DFT results

Formula & Symmetry & System & Functional & Remark & Result \\
\hline
the reaction Al(C2H5)2* + TiBr4* → Al(C2H5)2Br* + TiBr3* on Al-terminated Al3Ti(110) & - & - & harmonic transition-state theory on optB88-vdW//rev-vdW-DF2 & the same calculation in rev-vdW-DF2 missed its lab check on barriers; the program warned about an electronic state; a reactant or product has no intact minimum & log10(k$_f$/s⁻¹) at 200 °C, per site at unit coverages 8.8; log10(k$_f$/s⁻¹) at 300 °C, per site at unit coverages 9.4; log10(k$_f$/s⁻¹) at 400 °C, per site at unit coverages 9.8 \\
Si-O bond-breaking step in wet etching of Ga silicate by aqueous H$_3$PO$_4$ (cluster model Si(OH)$_3$-OGa(OH)$_2$(H$_2$O)) & - & 3 additional explicit H₂O, etchant at 1 mol L⁻¹, alternative pathway (associative) rather than the lowest found & LC-ωPBE-D3(BJ)/SMD//B3LYP-D4 & this method missed its lab check; the metal has fewer neighbors than in many solids, so may react far more easily than its film; the metal may hold too few waters; forms with a further bridge, which can be much lower, were left out & maximum Gibbs energy rise from the reactants or any minimum to a later transition state at 25 °C 57.8 kJ/mol \\
isolated Fe adatom on single-layer MoS$_2$ & - & - & DFT (PBEsol) & the same calculation in r2SCAN+rVV10 missed its lab check on metal adatoms & adatom binding energy relative to the free atom (negative = bound) -2.873 eV \\
a-InGaO (In:Ga = 1:1) & - & In atom (neighbours O at 2.05, 2.09, 2.13, 2.18 and 2.20 Å; nearest metal In at 3.35 Å; 4.28 Å from the defect) at an O vacancy (charge +1; the missing O was bonded to 3 Ga; nearest metals Ga at 2.0 Å, Ga at 2.0 Å, Ga at 2.4 Å, In at 3.4 Å and Ga at 3.7 Å) & HSE06 on r2SCAN geometries & a learned potential made the glass; it may ionize in a larger cell; this form is never the stable one in HSE06 & s-like net spin within the atom's PAW radius 0.002 electrons; p-projected spin density integrated over the atomic PAW sphere 0.000 electrons; l = 2 spin population in the atom's PAW augmentation sphere 0.000 electrons \\
otherwise H-saturated Si(001)(2×1) & - & reaction SiH3CH3(g) → SiH2CH3* + H* (dissociative adsorption) at neighbouring atoms of two dimers in one row (bare Si and bare Si), 2.36 nm² supercell & r2SCAN+rVV10 & - & ZPE shift of the forward reaction barrier, from the adsorbed state -0.04 eV; zero-point vibrational contribution to the energy of the activated complex, relative to the separated reactants -0.02 eV; zero-point vibrational contribution to ΔE$_{ads}$ in the pre-reaction state 0.02 eV; ZPE contribution to the overall reaction energy, from the separated reactants to the product 0.05 eV \\
Si-doped m-HfO$_2$ (space group P21/c), 3.12 cat.% Si, with uncompensated O vacancies at 1.56% of O sites & - & cell and ions relaxed to zero stress, single Hf$_{31}$SiO$_{63}$ SQS cell & HSE06 hybrid DFT & not checked against measurements & computed E$_{gap}$ (counting any defect levels) 3.16 eV \\
wurtzite GaN doped with 16.7% Y on the cation sites & - & (0001) film, equibiaxial strain +3%, one SQS realization, cell contents Ga$_{40}$Y$_8$N$_{48}$ & DFT-LDA & not checked against measurements & k$_t$^2 11.3 % \\
reaction Al(iPr-amd)(C2H5)* → Al(C2H5)* + iPr-amd* on Al-terminated θ-CuAl2(001) & - & iPr-amd: N,N'-diisopropylacetamidinate & rev-vdW-DF2 & this method missed its lab check; DFT didn't follow the whole path & reaction barrier measured from the adsorbed reactant 1.06 eV \\
Zr2InN & P63/mmc & r2SCAN structure & r2SCAN + Boltzmann transport with a constant mean free path & not checked against measurements & three-axis average of the transverse orbital MR at a field-mean free path product of 100 T nm 1.5 %; three-axis average of the transverse orbital MR at a field-mean free path product of 1000 T nm 43 %; longitudinal orbital magnetoresistance Δρ/ρ at Bℓ = 100 T nm, averaged over three axes 0.55 %; longitudinal orbital magnetoresistance Δρ/ρ at Bℓ = 1000 T nm, averaged over three axes 12 % \\
gas-phase reaction SiFI3 → SiFI + I2 & - & - & transition-state theory on PBE0-D3(BJ) with Lindemann falloff & the same calculation in ωB97M-V missed its lab check on main-group rates & log10 k (s⁻¹) at 300 °C in 100 Pa N$_2$ -12.8 \\
neutral S atom interacting with a neutral Hg atom in vacuum & - & lowest-energy state found, with respect to the isolated atoms & scalar-relativistic Hartree-Fock & not checked against measurements & E$_{int}$ at R = 0.7 Å 617.6 eV; E$_{int}$ at R = 0.8 Å 374.5 eV; E$_{int}$ at R = 0.9 Å 229.1 eV; E$_{int}$ at R = 1 Å 143.3 eV; E$_{int}$ at R = 1.1 Å 91.84 eV; E$_{int}$ at R = 1.2 Å 59.95 eV \\
hexagonal Si$_2$Ta & P6$_2$22, no. 180 & Pt-for-Si substitution (Pt$_{\mathrm{Si}}$) & PBEsol on r2SCAN geometries & not checked against measurements & heat of solution of platinum (references: bulk Pt and bulk Si) 0.58 eV \\